Within transition-state theory on rev-vdW-DF2//r²SCAN+rVV10 (no better than guessing on published processes), the initial uptake of Mo(CO)6 after the inhibitor 2,2,6,6-tetramethyl-3,5-heptanedione (enol) (100 Pa; a full layer wherever it stays) on pair of bare Mo(110) and, as its reference, amorphous SiO2 with 4.1 OH/nm² (precursor partial pressure 10 Pa) (remark: this method missed its lab check on sticking probabilities; first steps on ideal surfaces, not a film's selectivity; one patch of a glass that a learned potential made; the slab has a lower form; this approach missed its lab check on selectivity; uptake on Mo(110) is rough; uptake on SiO2 is rough) is found to have an orders of magnitude by which uptake on Mo(110) is faster than on SiO2 at 150 °C of 7.9, an orders of magnitude by which uptake on Mo(110) is faster than on SiO2 at 250 °C of 6.1 and an orders of magnitude by which uptake on Mo(110) is faster than on SiO2 at 350 °C of 4.9.